First-principles data

r2SCAN meta-GGA gives Sr4HgSn2 (R-3m) a field gradient Vzz (Sn) of 0.83 ×10²¹ V/m² and a field gradient's asymmetry (Sn) of 0.00.